Crystal	Space group	Method	Remark	v_L (polycrystal) [km/s]	Transverse wave speed c_T in a polycrystalline solid [km/s]	Elastic Debye temperature θ_D [K]	experiment
CaY2O4	Fd-3m	DFT-PBEsol	-	6.556	3.357	449.2	-
AgZnPS2O2	C2	DFT-PBEsol	-	4.033	2.013	259.2	-
TiNbMnRu	F-43m	PET-OMat-S (machine-learned potential)	-	6.312	3.377	458.8	-
MnPd4Zn3	Pmmm	DFT-PBEsol	-	4.931	2.462	342.3	-
ZrMnPt2	I-4m2	DFT-PBEsol	-	4.632	2.355	313.3	-
LiNbRhIn	F-43m	SevenNet-l3i5 (machine-learned potential)	-	4.633	0.963	129.1	-
K3Na3AsP2H3	R3	DFT-PBEsol	-	3.911	2.146	251.0	-
Pt4NiCu5	C2/m	DFT-PBEsol	-	4.538	2.113	302.5	-
Au3TaSe3S	R3m	DFT-PBEsol	-	2.760	1.516	168.7	-
Lu3ScC3	Cc	DFT-PBEsol	-	4.264	2.324	315.4	-
Al2InSi3C3N3	P31m	DFT-r2SCAN	-	9.717	5.819	860.5	-
BaSrCa2Zn2N4	Amm2	DFT-PBEsol	-	4.965	2.608	330.1	-
ordered Ta1.75Nb0.25C	Pm	DFT-PBEsol	-	5.764	3.274	453.9	-
Nb4Co2Ag	Cmmm	DFT-HSE06	-	6.082	3.361	448.9	-
BaSr4Ca	Amm2	DFT-HSE06	-	2.805	1.614	138.8	-
La4PoTe3	Pm-3m	DFT-PBEsol	-	3.568	1.764	182.7	-
Sc3RuGa2Al2Zn	Amm2	DFT-HSE06	-	5.729	3.180	405.2	-
Co2AgAl	P-6m2	DFT-PBEsol	-	5.189	2.728	389.1	-
Ti6TaCo5	Immm	DFT-PBEsol	-	5.647	2.674	378.1	-
Fe	Fm-3m	EAM (force field)	-	2.998	1.277	186.4	Fe (Im-3m): longitudinal speed of sound = 5900 m/s (typical value), transverse speed of sound = 3.22 km/s (soft iron); Fe (α (bcc), Im-3m): Debye temperature = 470 K (ferromagnetic)
Sc2BiSbO8	Immm	DFT-PBEsol	-	6.737	3.630	522.0	-
Pt6Al5In3Si	R3	DFT-PBEsol	-	4.673	2.394	310.3	-
ordered AlP0.4As0.2Sb0.4	Imm2	DFT-PBEsol	-	5.738	3.211	368.5	-
PbSiO3	Pm-3m	DFT-PBEsol	-	6.527	3.753	572.8	-
Mg4La2PdPt	Amm2	DFT-PBEsol	-	4.051	2.170	254.0	-
Ta5MoPt10	Immm	DFT-PBEsol	-	4.712	2.449	326.9	-
rock-salt SrS	-	DFT-HSE06	-	5.189	3.084	336.9	-
Au2AsPO8	P-4	vdW-DF3-opt2	-	4.078	2.381	333.1	-
PdAu5InSb	Amm2	DFT-PBEsol	-	3.288	1.132	146.4	-
ordered OsSi0.5Ge0.5	P21	DFT-PBEsol	-	4.765	2.348	325.6	-
ordered Cs2AuCuTe0.5SeS0.5	P1	DFT-PBEsol	doubtful: it relaxed to a cell whose proportions differ from the given one's by over 8%	2.113	1.058	105.6	-
BaY2O4	Fd-3m	SevenNet-0 (machine-learned potential)	-	5.309	2.439	311.0	-